DFT results

r2SCAN with HSE06 band edges predicts that alpha-AlF3 [R-3c] (remark: only lower bounds) has a Fermi-level limit for hole doping measured upward from the top of the valence band of 0.07 eV.
r2SCAN with HSE06 band edges gives Bi2 O2 Se3 Sr2 [C2/m] a Fermi-level limit for hole doping measured upward from the top of the valence band of -0.08 eV and an E_C − E_F at the n-type dopability limit of 0.17 eV.
r2SCAN+rVV10 with HSE06 band edges predicts that Ba3 O1 Sb2 [Pbam] has a Fermi-level limit for hole doping measured upward from the top of the valence band of -0.09 eV and an E_C − E_F at the n-type dopability limit of -0.34 eV.
r2SCAN with HSE06 band edges gives Mg3 P8 Si6 [P4₃32] a Fermi-level limit for hole doping measured upward from the top of the valence band of 0.77 eV and an E_C − E_F at the n-type dopability limit of 0.26 eV.
r2SCAN+rVV10 with HSE06 band edges gives chalcopyrite CdSnAs2 [I-42d] a Fermi-level limit for hole doping measured upward from the top of the valence band of -0.11 eV and an E_C − E_F at the n-type dopability limit of -0.80 eV.
r2SCAN with HSE06 band edges gives Hf2 N2 Se1 [P6₃/mmc] a Fermi-level limit for hole doping measured upward from the top of the valence band of -0.18 eV and an E_C − E_F at the n-type dopability limit of -1.20 eV.
r2SCAN+rVV10 with HSE06 band edges predicts that ordered Mg₀.₅Zn₀.₅Se [Pna2₁] has a Fermi-level limit for hole doping measured upward from the top of the valence band of -0.02 eV and an E_C − E_F at the n-type dopability limit of 0.08 eV.
r2SCAN with HSE06 band edges gives CuInW2O8 [C2/c] (remark: only lower bounds) a Fermi-level limit for hole doping measured upward from the top of the valence band of 0.15 eV and an E_C − E_F at the n-type dopability limit of 0.93 eV.
r2SCAN with HSE06 band edges gives B1 H4 Na1 [P4₂/nmc] (remark: only lower bounds) a Fermi-level limit for hole doping measured upward from the top of the valence band of 4.71 eV and an E_C − E_F at the n-type dopability limit of 1.44 eV.
r2SCAN with HSE06 band edges predicts that cubic spinel ZnGa₂O₄ has a Fermi-level limit for hole doping measured upward from the top of the valence band of 2.04 eV and an E_C − E_F at the n-type dopability limit of -0.42 eV.
r2SCAN with HSE06 band edges gives strontium tin fluoride (SrSnF₆) [Fm3̄m] (remark: only lower bounds) a Fermi-level limit for hole doping measured upward from the top of the valence band of 1.04 eV and an E_C − E_F at the n-type dopability limit of 1.09 eV.
r2SCAN+rVV10 with HSE06 band edges predicts that zinc telluride (ZnTe) [P6₃mc] has a Fermi-level limit for hole doping measured upward from the top of the valence band of -0.61 eV and an E_C − E_F at the n-type dopability limit of 0.55 eV.
r2SCAN with HSE06 band edges gives Ag1 P1 S4 Zn1 [Pna2₁] a Fermi-level limit for hole doping measured upward from the top of the valence band of 0.43 eV and an E_C − E_F at the n-type dopability limit of 1.76 eV.
r2SCAN with HSE06 band edges gives chalcopyrite CuInSe2 [I-42d] a Fermi-level limit for hole doping measured upward from the top of the valence band of -0.17 eV and an E_C − E_F at the n-type dopability limit of -0.20 eV.